| crystal | symmetry | experiment | method | result |
|---|---|---|---|---|
| cubic zinc(II) sulfide | - | density = 4.088 g/cm³ (sphalerite, at STP), cohesive energy = 609 kJ/mol (zinc blende) | DFT (r2SCAN) | ρ_calc 4.13 g cm⁻³; ΔE vs. competing phases -601 meV atom⁻¹; E_coh per atom 3.18 eV atom⁻¹ |
| tetragonal SbYZr | I4/mmm | - | DFT (PBEsol) | net magnetization 0.00 μB per atom |